Compound & Space group & Case & Functional & Remark & Result \\
\hline
reaction of the NH$_{2}$O⁻ anion with GeH(SiH$_{3}$)(OH)–SiH$_{3}$ (model compound for SiGe) that cleaves the Ge–Si linkage in water & - & direct mechanism with no adduct intermediate, 3 additional explicit waters, etchant concentration 1 mol/L & PBE0-D3(BJ)/SMD//B3LYP-D4 & this method missed its lab check; the change with temperature is unreliable; ωB97M-V's barriers for Ge and SiGe are far above those from measured etch rates & log10 of the Eyring rate per bond in s⁻¹ (80 °C, 1 mol/L of etchant) -1.7 \\
amorphous Ga-Zn-O with Ga:Zn = 2:1 & - & Ga atom (bonded to 4 O; 3.50 Å from the defect) at interstitial H (charge -1; as H on metal; nearest metals Ga at 1.6 Å, Ga at 3.3 Å, Ga at 3.4 Å, Ga at 3.5 Å and Ga at 3.5 Å) & LAK on r2SCAN geometries & such values missed their lab check; a learned potential made the glass; usually not the lowest form at this charge & quadrupole coupling C_Q of ⁷¹Ga 13.1 MHz \\
MoC & P-6m2 & Au on C's site, rich limits set by the pure elements or spontaneous vacancies, ignoring other compounds & optB86b-vdW on r2SCAN geometries & not checked against measurements & solution energy (Mo-rich, Au from bulk Au) 7.95 eV; solution energy (C-rich, Au from bulk Au) 8.40 eV \\
reaction Sc(acac)3(g) + SiH3CH3(g) → ScSi(s) + 9/4 CH3C(O)CHCCH2(g) + 15/4 CO(g) + 19/4 H2(g) + CH4(g) & - & acac: acetylacetonate & r2SCAN+rVV10//rev-vdW-DF2 & this method missed its lab check, putting depositions too far uphill & electronic reaction energy 15.68 eV; reaction free energy with each gas at 1 bar (200 °C) 7.57 eV; reaction free energy with each gas at 1 bar (300 °C) 6.13 eV; reaction free energy with each gas at 1 bar (400 °C) 4.70 eV \\
transition state of the gas-phase oxidative addition Ir(Me-amd)(CO)2 + H2O → IrH(Me-amd)(OH)(CO)2 & - & singlet path; Me-amd: N,N'-dimethylacetamidinate & ωB97X-D3(BJ) & - & O-H distance (breaking bond) 1.36 Å; O-H Mayer bond order (breaking bond) 0.38; Ir-O distance (forming bond) 2.10 Å; Ir-O Mayer bond order (forming bond) 0.53; Ir-H distance (forming bond) 1.65 Å; Ir-H Mayer bond order (forming bond) 0.60 \\
reaction Co(tmeda)Cl2* → Co(tmeda)Cl* + Cl* on Co/Si-terminated CoSi(100) precovered with 14.1 Si per nm² & - & 1.56 nm² cell, tmeda: tetramethylethylenediamine & rev-vdW-DF2 & this method missed its lab check on clean surfaces' barriers; the surface itself rearranges; an adsorbed state may be short-lived & activation barrier from the adsorbed reactant 0.14 eV \\
cubic dysprosium oxide & - & Cu on the Dy site, at the 8a Wyckoff position with 6 O nearest neighbours, average distance 2.28 Å & HSE & less sure for a partly filled d or f shell; the host's gap may be too narrow; this method missed its lab check & transition level above valence band (0/-1) 1.72 eV; transition level below conduction band (0/-1) 3.75 eV; transition level above valence band (-1/-2) 3.60 eV; transition level below conduction band (-1/-2) 1.87 eV \\
reaction Al(N(CH3)2)2F* → Al(N(CH3)2)F* + N(CH3)2* on Al-terminated D023-ZrAl3(110) & - & - & harmonic transition-state theory on r2SCAN+rVV10//rev-vdW-DF2 & the same calculation in rev-vdW-DF2 missed its lab check on barriers & log10 of the forward rate constant in s⁻¹ (200 °C) 4.2; log10 of the forward rate constant in s⁻¹ (300 °C) 5.8; log10 of the forward rate constant in s⁻¹ (400 °C) 7.0; log10 of the backward rate constant in s⁻¹ (300 °C, per site at unit coverages) 4.3; log10 of the reaction probability per collision from the gas (300 °C) 0.0 \\
dissociation of SiH$_{4}$* into SiH$_{3}$* and H* on the Si-terminated (112) surface of tetragonal WSi$_{2}$ precovered with 14.5 Si/nm² & - & 1.24 nm² of surface per periodic cell & rev-vdW-DF2 & the surface itself rearranges; the layer rearranges into a lower form than its reference; the search may have missed a lower arrangement of the layer & Si-H distance in the transition state (breaking bond) 1.70 Å; magnitude of the transition state's imaginary frequency (rigid slab) 189 cm-1; net Bader charge on the adsorbate in the transition state -0.24 e; zero-point correction to the forward barrier -0.05 eV \\
one Si atom on free-standing monolayer h-BN with a 21.8° tilt boundary of pentagons and heptagons, with B-B bonds & - & the relaxed defect's two sides differ, and one is called the upper & RPBE-D3(0) on r2SCAN+rVV10 geometries & r2SCAN+rVV10 missed the one such barrier measured; bonds of the sheet break open; the atom probably desorbs more easily than it passes; partly strain, at r2SCAN+rVV10's lattice constant & barrier to pass through the sheet from where it lands (from above) 2.07 eV; barrier to pass through the sheet from where it lands (from below) 1.65 eV \\
SiO2 on 4H-SiC(1-100) & - & O vacancy (charge 0; 5.4 Å into the amorphous SiO2 from the interface; nearest its centre are Si at 1.4 Å, Si at 1.4 Å and O at 2.1 Å) in a stack & PBEsol on HSE06 geometries & atoms' shifts narrowly missed their lab check; one small model of the interface & initial-state O 1s binding-energy shift caused by the defect (one atom 3.5 Å from the defect's centre) 0.10 eV; initial-state O 1s binding-energy shift caused by the defect (one atom 3.6 Å from the defect's centre) -0.08 eV; initial-state Si 2p binding-energy shift caused by the defect (one atom 3.7 Å from the defect's centre) -0.09 eV; initial-state Si 2p binding-energy shift caused by the defect (one atom 3.8 Å from the defect's centre) 0.08 eV \\
Ge diffusion within the Σ5 symmetric tilt grain boundary with (210) boundary plane and [001] tilt axis in fcc Ir & - & - & r²SCAN & this method missed its lab check & activation energy including any defect formation (along [001]) 2.38 eV; activation energy including any defect formation (along [1-20]) 3.16 eV; activation energy in the easiest direction minus the bulk's -1.11 eV; activation energy in the easiest direction minus the bulk's, plus the segregation energy -2.36 eV \\